{"compound": "In2GaAlSbP3", "space_group": "P1", "method": "PBEsol", "remark": "doubtful", "ε(0)": 14.5}
{"compound": "ordered BeHg0.5Zn0.5Se2", "space_group": "Cm", "method": "r2SCAN", "ε(0)": 11.3}
{"compound": "Rb2CsNbO4", "space_group": "I-42m", "method": "SG4", "ε(0)": 8.5}
{"compound": "In2GaAl2P5", "space_group": "I-4m2", "system": "+1.5% shear strain between [110] and [001]", "method": "r2SCAN", "ε(0)": 11.1}
{"compound": "BaFBr", "space_group": "Pnma", "method": "r2SCAN", "ε(0)": 6.2}
{"compound": "MgO", "space_group": "Fm-3m", "method": "PBEsol", "ε(0)": 10.3, "experiment": "static permittivity = 9.7 (298 K)"}
{"compound": "KNa2P", "space_group": "Fm-3m", "method": "PBEsol", "remark": "doubtful", "ε(0)": 17.9}
{"compound": "ordered In0.25Ga0.75N", "space_group": "Pm", "method": "PBEsol", "remark": "doubtful", "ε(0)": 11.6}
{"compound": "Lu2HfO5", "space_group": "Cmcm", "method": "PBEsol", "ε(0)": 11.6}
{"compound": "ordered AuAlSe0.5S1.5", "space_group": "Cm", "method": "PBEsol", "ε(0)": 9.8}
{"compound": "MgNb2S6", "space_group": "C2/m", "system": "on the lattice of MgV2S6", "method": "PBEsol", "ε(0)": 16.6}
{"compound": "Ca6PtO8", "space_group": "Fm-3m", "method": "PBEsol", "ε(0)": 12.1}
{"compound": "BaLa2ZrO6", "space_group": "R3", "method": "PBEsol", "ε(0)": 20.2}
{"compound": "ordered K2Te0.5Se0.5", "space_group": "P4/mmm", "method": "PBEsol", "ε(0)": 6.2}
{"compound": "chalcopyrite MgSiAs2", "space_group": "I-42d", "method": "r2SCAN", "ε(0)": 10.8}
{"compound": "Ca3BAsO3", "space_group": "P63/mmc", "method": "r2SCAN", "ε(0)": 12.9}
{"compound": "RbY2InS4", "space_group": "P-6m2", "method": "PBEsol", "ε(0)": 17.2}
{"compound": "Ga2AlP2As", "space_group": "I-4m2", "method": "PBEsol", "ε(0)": 12.7}
{"compound": "Cs2SiH6", "space_group": "Fm-3m", "method": "LDA", "ε(0)": 6.1}
{"compound": "Li2AcAlSe3S", "space_group": "Cm", "method": "r2SCAN", "ε(0)": 12.7}
{"compound": "Mg2HgZnS4", "space_group": "I-42m", "method": "PBEsol", "ε(0)": 9.5}
{"compound": "ordered SrTe0.6S0.2Se0.2", "space_group": "Cm", "method": "PBEsol", "ε(0)": 12.3}
{"compound": "BaSrH3Cl", "space_group": "C2/m", "method": "PBEsol", "ε(0)": 11.5}
{"compound": "BaCu2S2", "space_group": "I41/amd", "method": "r2SCAN", "ε(0)": 11.6}
{"compound": "BeZn2S3", "space_group": "Imm2", "method": "PBEsol", "ε(0)": 8.6}
{"compound": "Na2ScO6Br", "space_group": "R-3", "method": "SOGGA", "remark": "doubtful", "ε(0)": 26.0}
{"compound": "wolframite-type MgMoO4", "space_group": "P2/c", "method": "PBEsol", "ε(0)": 15.1, "experiment": "MgMoO4 (C2/m): static permittivity = 7.07 (ceramic, at microwave frequency)"}
{"compound": "CaCd2Sb2", "space_group": "P-3m1", "system": "at 4 GPa", "method": "r2SCAN", "remark": "doubtful", "ε(0)": 19.7}
{"compound": "Li5PS", "space_group": "P4/mmm", "method": "PBEsol", "ε(0)": 14.6}
{"compound": "LaYIn2S6", "space_group": "Pmn21", "method": "PBEsol", "ε(0)": 23.8}
{"compound": "BaZrO3", "space_group": "I4/mcm", "system": "-1.5% isotropic strain within the (001) plane", "method": "PBEsol", "ε(0)": 45.4, "experiment": "unstrained BaZrO3 (perovskite, Pm-3m): static permittivity = 43 (298 K)"}
{"compound": "BeZn4S5", "space_group": "I-4m2", "system": "+1.2% isotropic strain within the (001) plane", "method": "r2SCAN", "ε(0)": 8.5}